clean AlN(0001)-2×2 with Al adatoms, neutral As atom on N's site, 1.00 nm² cell by RPBE//r2SCAN+rVV10 (remark: r2SCAN+rVV10 missed its lab check; includes a rearrangement of the surface) → segregation energy from the sixth atomic layer to the second atomic layer (negative if favourable) -2.83 eV, segregation energy from the sixth atomic layer to the fourth atomic layer (negative if favourable) -0.72 eV
H-covered GaN(000-1) surface, neutral Ge atom on Ga's site, 0.75 ML H coverage, 1.05 nm² surface cell by rev-vdW-DF2//r2SCAN+rVV10 (remark: r2SCAN+rVV10 missed its lab check; its electronic state is in doubt; the polar slab has an unscreened field) → segregation energy from the sixth atomic layer to the second atomic layer (negative if favourable) -0.06 eV
Si(110) surface covered with adsorbed chlorine, neutral S atom on Si's site, 1.25 nm² surface cell by rev-vdW-DF2//r2SCAN+rVV10 (remark: r2SCAN+rVV10 missed its lab check; includes a rearrangement of the surface; includes the strain of a crowded layer) → segregation energy from the sixth atomic layer to the second atomic layer (negative if favourable) -0.23 eV, segregation energy from the sixth atomic layer to the fourth atomic layer (negative if favourable) -0.03 eV, segregation energy from the sixth atomic layer to the top atomic layer, with that site's Cl gone to the gas as ½ Cl2 (negative if favourable) -0.22 eV